First-principles data

tantalum-doped GeO2 in the rutile (P42/mnm) structure (Ta on 2.08% of Ge sites, 7.5×10²⁰ Ta atoms per cm³), periodic charge-neutral doping, pristine r2SCAN lattice constants, SOC not included
functional: TASK on r2SCAN geometries
remark: not checked against measurements
share of the conduction band edge on Ta: 4.6 %
spin splitting of the conduction band edge (minority minus majority): -0.004 eV